We ran DFT (PBE) on tetragonal CsCaAl5Ge3 in P4mm and found that its formation energy is -0.22 eV per atom.

When orthorhombic Ca2Pb in Pnma is calculated with rev-vdW-DF2, the formation energy is -0.61 eV per atom. Experimentally, Ca2Pb (Pnma) has a formation enthalpy of -51.5 kcal/mol (298 K).

When rhombohedral Li2Al3SbO8 in R-3m is calculated with DFT (r2SCAN), the formation energy is -2.67 eV per atom.

We ran DFT (r2SCAN) on monoclinic SrZrGe2O7 in C2 and found that its formation energy is -2.66 eV per atom.